Simulation summary

We ran r2SCAN on monoclinic Mo2V4C3As3 (C2/c) and found that its volume is 12.3 Å³ per atom.

When monoclinic Fe-Pt compound FePt2 (C2/m) is calculated with r2SCAN, the states at the Fermi level is 0.71 per eV per atom.

We ran r2SCAN on AuGe12Si16P3 (P1) and found that its elastic constant (C44) is 55.2 GPa, its elastic constant (C55) is 63.2 GPa, its elastic constant (C66) is 54.5 GPa, its elastic constant (C14) is -1.8 GPa, its elastic constant (C15) is -3.1 GPa and its elastic constant (C16) is -12.8 GPa.

We ran r2SCAN on YRh4B4 (P42/n) and found that its electrons per atom (filled shells, Y 4d) is 1.8, its band centre from the Fermi level (filled shells, Y 4d) is -3.18 eV, its electrons per atom (filled shells, Rh 4d) is 8.1, its band centre from the Fermi level (filled shells, Rh 4d) is -3.65 eV, its electrons per atom (filled shells, B 2p) is 2.4 and its band centre from the Fermi level (filled shells, B 2p) is -4.73 eV.

We ran r2SCAN on tetragonal AgLaAsO (P4/nmm) and found that its field gradient Vzz (La) is 10.5 ×10²¹ V/m², its field gradient's asymmetry (La) is 0.00, its quadrupole coupling size (La) is 52.4 MHz, its highest NQR line (La) is 11.2 MHz, its field gradient Vzz (Ag) is 1.26 ×10²¹ V/m² and its field gradient's asymmetry (Ag) is 0.00.

When monoclinic potassium sodium lanthanum bromide (K2NaLaBr6) (P21/c) is calculated with r²SCAN+rVV10, the mean Bader charge (K) is 0.86 e, the mean Bader charge (Na) is 0.88 e, the mean Bader charge (La) is 2.01 e and the mean Bader charge (Br) is -0.77 e.

When Sr5Ga2Sn5 (C2/m) is calculated with r2SCAN, the mean Bader charge (Sr) is 1.36 e, the mean Bader charge (Ga) is -0.56 e and the mean Bader charge (Sn) is -1.14 e.

We ran r²SCAN+rVV10 shifted to the HSE06 gap on tetragonal YBaS2F (P4/mmm) and found that its refractive index at 589 nm (across c) is 2.29 and its refractive index at 589 nm (along c) is 2.05.

We ran r²SCAN + spin-orbit coupling on monoclinic YAsP4 (P21/m) and found that its r2SCAN gap with the coupling is 0.44 eV.

When orthorhombic Mo-Zn compound MoZn5 (Cmmm) is calculated with r2SCAN, the permittivity at 633 nm (ε1) is 7.8 and the permittivity at 633 nm (ε2) is 20.

We ran r2SCAN on tetragonal Co-Pt compound CoPt3 (I4/mmm) and found that its nearest neighbours (Co–Pt) is 2.73 Å and its nearest neighbours (Pt–Pt) is 2.73 Å.

We ran r²SCAN+rVV10 on monoclinic potassium silver indium selenide (K2AgIn3Se6) (C2/c) and found that its mean Bader basin volume (K) is 22.2 Å³, its mean Bader basin volume (Ag) is 23.7 Å³, its mean Bader basin volume (In) is 20.9 Å³ and its mean Bader basin volume (Se) is 37.7 Å³.

We ran r²SCAN+U on MnAs2O6 (P-31m) and found that its distance to the next valence band of its spin is 0.01 eV.

We ran r²SCAN+rVV10 on tetragonal La2SbTe (P4/mmm) and found that its plasma frequency is 3.76 eV, its rms Fermi velocity is 6.64 ×10⁵ m/s, its resistivity times mean free path is 23.4 ×10⁻¹⁶ Ω m², its lowest plasma frequency is 3.70 eV, its highest plasma frequency is 3.87 eV and its resistivity times mean free path along best axis is 22.7 ×10⁻¹⁶ Ω m².

When LaPt3Cu2 (P6/mmm) is calculated with r2SCAN, the mean Bader charge (La) is 1.75 e, the mean Bader charge (Pt) is -0.69 e and the mean Bader charge (Cu) is 0.16 e.

We ran r2SCAN on BaLa(BO3)2 (R-3) and found that its interband ε2 (0.5 eV) is 0.03, its interband ε2 (0.75 eV) is 0.07, its interband ε2 (1 eV) is 1.9, its interband ε2 (1.25 eV) is 3.9, its interband ε2 (1.5 eV) is 2.8 and its interband ε2 (2 eV) is 0.47.

When YFeC (P42/mmc) is calculated with r2SCAN, the bulk modulus is 118 GPa.

We ran r2SCAN on triclinic KSbO5H4 (P-1) and found that its electron mass (at 17° from c) is 0.45 m_e, its electron mass (at 16° from [1−11]) is 0.49 m_e and its electron mass (at 28° from [110]) is 0.54 m_e.

When LaAu3Sc4O12 (Im-3) is calculated with r2SCAN, the elastic constant (C11) is 313 GPa, the elastic constant (C12) is 126 GPa and the elastic constant (C44) is 89.6 GPa.

When cubic Ca-Au-Sn compound Ca2AuSn (Fm-3m) is calculated with r2SCAN, the mean Bader basin volume (Ca) is 14.4 Å³, the mean Bader basin volume (Au) is 34.9 Å³ and the mean Bader basin volume (Sn) is 39.7 Å³.

We ran r2SCAN on SrPd3AuIn (P-6m2) and found that its volume is 20.4 Å³ per atom.

We ran r2SCAN on YRh4Sn (F-43m) and found that its mean Bader basin volume (Y) is 13.9 Å³, its mean Bader basin volume (Rh) is 17.1 Å³ and its mean Bader basin volume (Sn) is 19.5 Å³.

We ran r²SCAN+rVV10 on rhombohedral BaN2H6Br2 (R-3m) and found that its hole mass (in the ab plane) is 3.2 m_e and its hole mass (along c) is 0.83 m_e.

When trigonal cesium silver vanadium chloride (Cs3Ag2VCl9) (P-3m1) is calculated with r²SCAN+U+rVV10, the magnetic moment is 0.00 μB per atom.

We ran r2SCAN on VFeIrGa (F-43m) and found that its states at the Fermi level is 0.37 per eV per atom.

We ran r2SCAN on LuBiO4 (P21/c) and found that its volume is 13.1 Å³ per atom.

When n-decane (C10H22) is calculated with r²SCAN+rVV10 shifted to the HSE06 gap, the refractive index at 589 nm (at 12° from c) is 1.58, the refractive index at 589 nm (at 35° from a) is 1.59 and the refractive index at 589 nm (at 43° from b) is 1.60.

When Li3Cu3Ta2S8 (I222) is calculated with r2SCAN, the field gradient Vzz (Ta) is 10.2 ×10²¹ V/m², the field gradient's asymmetry (Ta) is 0.84, the quadrupole coupling size (Ta) is 782 MHz and the highest NQR line (Ta) is 155 MHz.

We ran r2SCAN on BiRh3O6 (Cmmm) and found that its bulk modulus is 214 GPa.

When monoclinic Nb4Ta2Si3C3 (C2/c) is calculated with r2SCAN, the field gradient Vzz (Ta) is 1.57 ×10²¹ V/m², the field gradient's asymmetry (Ta) is 0.30, the quadrupole coupling size (Ta) is 120 MHz and the highest NQR line (Ta) is 25.5 MHz.

We ran r2SCAN on VMn (Pm-3m) and found that its nearest neighbours (V–Mn) is 2.58 Å.

We ran r2SCAN on orthorhombic cesium zinc palladium fluoride (CsZnPdF6) (Imma) and found that its distance to the next valence band of its spin is 0.00 eV.